{"formula": "the reaction SiI3N(C(CH3)(NCH3))(CH3)* → SiI2N(C(CH3)(NCH3))(CH3)* + I* on Si-terminated MnP-type RhSi(011) (axes b < a < c)", "xc": "optB88-vdW//rev-vdW-DF2", "remark": "the same calculation in rev-vdW-DF2 missed its lab check; a lower, chelated state may have been missed", "activation energy from the adsorbed reactant [eV]": 0.00}
{"formula": "w-AlN:Lu with Lu at 8.33% of cation sites", "case": "σ = 0, monodomain, single SQS configuration, Al44Lu4N48", "xc": "hybrid DFT (HSE06)", "remark": "not checked against measurements", "elastic tensor component C11 [GPa]": 366, "elastic tensor component C12 [GPa]": 142, "elastic tensor component C13 [GPa]": 118, "elastic tensor component C33 [GPa]": 326, "elastic tensor component C44 [GPa]": 113}
{"formula": "V_O plus 2 N replacing 2 neighboring O, near the a-HfO2/a-InGaZn4O7 heterointerface", "case": "a-InGaZn4O7 side of interface 1, d = 0.6 Å", "xc": "hybrid DFT (HSE06)", "remark": "one site in one model", "net spin magnetic moment in charge state +1 [μ_B]": 1, "largest atomic Hirshfeld spin population, on N, charge state +1 [μ_B]": 0.78}
{"formula": "wurtzite gallium nitride", "sg": "P6_3mc", "case": "V_Ga–F_N pair, charge -1, atom: N with 3 Ga at 1.85 to 1.86 Å, 2.1 Å from the defect", "xc": "DFT (r2SCAN)", "ground-state q_Bader(N) [e]": -1.58, "Δq_Bader(N) relative to the pristine bulk [e]": 0.03}
{"formula": "HfCp(NMe2)3 adsorbed on amorphous SiO2 with 4.1 OH per nm²", "case": "coverage 0.69 per nm², intact", "xc": "r2SCAN+rVV10", "remark": "one small patch, and a learned potential made the glass; the surface is metastable, as it has a lower form; at best metastable, as a reacted form is lower in r2SCAN+rVV10", "slab deformation energy [eV]": 0.38, "E_def(adsorbate) [eV]": 0.27, "interaction energy (E_int) of the distorted fragments, adsorbate and surface [eV]": -1.96, "nonlocal vdW term of the adsorption energy [eV]": -0.60}
{"formula": "HZO", "sg": "P2_1", "case": "Mg_i center, ordered phase of the alloy", "xc": "r2SCAN with HSE06 band edges + a polaron self-interaction correction", "remark": "a lower state may be missing; a charge may not be stable; such peaks were too low in GaN", "Eem (radiative h⁺ capture, initial charge +1) [eV]": 3.50}
{"formula": "zinc blende ZnTe", "case": "Sb_Zn center", "xc": "DD-RSH-CAM", "remark": "spin-orbit coupling matters here, and is left out; a charge may not be stable", "double donor level (2+/+) above Ev [eV]": 0.26, "double donor level (2+/+) below Ec [eV]": 2.55, "double acceptor level (-/2-) above Ev [eV]": 2.40, "double acceptor level (-/2-) below Ec [eV]": 0.40}
{"formula": "5-layer stack of BN in Ab Bc Ab Ba Ac stacking", "case": "atomic planes listed from the bottom, A/B/C for anions and a/b/c for cations", "xc": "HSE06 on r2SCAN+rVV10 geometries", "remark": "not checked against measurements", "average electrostatic potential at the atoms of layer 2 relative to those of layer 1 (layers numbered from the bottom) [mV]": 129.6, "average electrostatic potential at the atoms of layer 3 relative to those of layer 2 (layers numbered from the bottom) [mV]": -111.2, "average electrostatic potential at the atoms of layer 4 relative to those of layer 3 (layers numbered from the bottom) [mV]": -0.6, "average electrostatic potential at the atoms of layer 5 relative to those of layer 4 (layers numbered from the bottom) [mV]": 88.9}
{"formula": "zircon-type hafnium silicate", "case": "V_Hf center, charge +1, spin 1/2, about C1 symmetry, nucleus: Hf with 8 O at 2.09 to 2.28 Å, 4.56 Å from the atom with the most spin", "xc": "hybrid DFT (HSE06)", "remark": "the state is in doubt", "site spin magnetisation (Voronoi-cell integration) [electrons]": 0.000}
{"formula": "gaseous IrHF", "case": "name: fluorohydridoiridium", "xc": "ωB97M-V//ωB97X-D3(BJ)", "remark": "not checked against measurements", "first VDE of the corresponding monoanion [eV]": 2.69}
{"formula": "gas-phase dissociative electron attachment e⁻ + BCl2(NMe2) → BCl(NMe2)⁻ + Cl", "xc": "PBE0-D3(BJ)//ωB97X-D3(BJ)", "remark": "not checked against measurements", "thermochemical reaction threshold ΔE(0 K) [eV]": 4.68}
{"formula": "the gas-phase ion-pair formation e⁻ + SiMe3(OH) → SiMe3⁺ + OH⁻ + e⁻", "xc": "B2GP-PLYP-D3(BJ)//ωB97X-D3(BJ)", "remark": "not checked against measurements", "thermochemical reaction threshold ΔE(0 K) [eV]": 9.97}
{"formula": "an isolated pair of neutral Mg and Cr atoms", "case": "lowest electronic state found, positive if the Cr end is positive", "xc": "scalar-relativistic r2SCAN", "μ(R = 1.6 Å) [D]": 0.20, "μ(R = 1.8 Å) [D]": 0.40, "μ(R = 2 Å) [D]": 0.52, "μ(R = 2.2 Å) [D]": 0.57, "μ(R = 2.4 Å) [D]": 0.55, "μ(R = 2.6 Å) [D]": 0.50}
{"formula": "reaction (CH3)2NNH2* → N(CH3)2* + NH2* on Ru(0001) precovered with 1.9 (EtCp) per nm²", "case": "supercell area of 1.59 nm²", "xc": "RPBE//rev-vdW-DF2", "remark": "the clean surface's cell may differ in width", "transition-state energy relative to that on the clean surface, both referenced to the gas phase [eV]": 0.92}
{"formula": "trifluoroacetylacetone (enol) adsorbed on Si(100)-(2×1), with one Cl on each dimer atom", "case": "coverage 0.85 per nm², intact", "xc": "r2SCAN+rVV10", "closest-contact distance between adsorbate C and surface Cl atoms not bonded to each other [Å]": 3.30}
{"formula": "clean (110)-oriented RuAl surface", "case": "surface Ru atom (bonded to 6 Al and 4 Ru, and to Cl and In of the adsorbate; 0.1 Å above the adsorbate-free surface's top heavy atom) beside reacted InCl3 (split into ClIn (on Ru) and 2 × Cl (on Al and Ru)), coverage = 1.00/nm2", "xc": "r2SCAN ΔSCF on r2SCAN+rVV10 geometries", "remark": "its lab check passed, but had no case like this; other products may be lower", "EB(Ru 3d5/2) − EB(substrate Ru 3d5/2) [eV]": 0.13, "initial-state contribution to the substrate-referenced ruthenium 3d5/2 binding-energy shift [eV]": 0.22, "Ru 3d5/2 core-level shift from the substrate line (final-state part only) [eV]": -0.09}